First-principles data

Neutral O_i in BiIn5 [#155] (24-atom cell) was studied in HISS (remark: doubtful: the cells may differ in a second way, such as a distortion that only some of them made, so their differences needn't come from the stated change), where its near-Fermi-level density of states (DOS, window half-width ≈ 0.4 eV) equals 0.390 states/eV per atom.
AlCuGa(101) surface [#129] (9.9 Å film) was studied in GAM (remark: doubtful: it includes the strain energy of another functional's geometry), where its specific surface energy equals 1.10 J m⁻².